Computed values

[LDA (VWN)] HfZr2Ni4Ge2Si2 in Immm: electronic density of states near the Fermi level (within about 0.4 eV) = 0.410 states/eV per atom
[r2SCAN meta-GGA] NaLiNiO2 in P3m1: electronic density of states near the Fermi level (within about 0.4 eV) = 0.255 states/eV per atom, DOS spin polarization near EF = -99.80 %, max. atomic spin moment ms = 1.546 Bohr magnetons
[r2SCAN-L] ScRu2RhGa4 in R-3m, Ga-site Sn (SnGa) (next to 6 Ga, 1 Rh, 4 Ru and 3 Sc), 1 in 16: electronic density of states near the Fermi level (within about 0.4 eV) = 0.380 states/eV per atom
[r2SCAN meta-GGA] CrMoCN in P-3m1: electronic density of states near the Fermi level (within about 0.4 eV) = 0.384 states/eV per atom
[WC] Zr2MoSi2 in P4/mbm: electronic density of states near the Fermi level (within about 0.4 eV) = 0.418 states/eV per atom
[HSE06+D3(BJ)] NbW3S6Se2 in Imm2, neutral W vacancy (next to 3 S and 3 Se), 24-atom cell: electronic density of states near the Fermi level (within about 0.4 eV) = 0.255 states/eV per atom
[r2SCAN+D3(BJ)] HfZrNb2S8 in C2/m, neutral Nb-on-S antisite (site 4 of 4), 24-atom cell: electronic density of states near the Fermi level (within about 0.4 eV) = 0.379 states/eV per atom
[optB88-vdW] MgLaSn in P31m, neutral La vacancy (VLa), 27-atom cell: electronic density of states near the Fermi level (within about 0.4 eV) = 0.656 states/eV per atom
[HSE06 hybrid DFT] MnPd3Pt2 in C2 (remark: not the ground state): electronic density of states near the Fermi level (within about 0.4 eV) = 0.507 states/eV per atom, DOS spin polarization near EF = -36.54 %, max. atomic spin moment ms = 4.460 Bohr magnetons, energy relative to the composition-weighted average of MnPt5 and MnPd5 in their C2/m forms = -33.74 meV atom⁻¹
[r2SCAN+rVV10] Hf2Ge in I4/mcm, Ge-site Cd (CdGe), 1 in 8: electronic density of states near the Fermi level (within about 0.4 eV) = 0.510 states/eV per atom
[SCAN+rVV10] Sc4Pd4SnPb in P4/m: electronic density of states near the Fermi level (within about 0.4 eV) = 0.466 states/eV per atom
[r2SCAN+rVV10] TiMo3Te8 in Pmm2, neutral interstitial F (F_i), 24-atom cell: electronic density of states near the Fermi level (within about 0.4 eV) = 0.310 states/eV per atom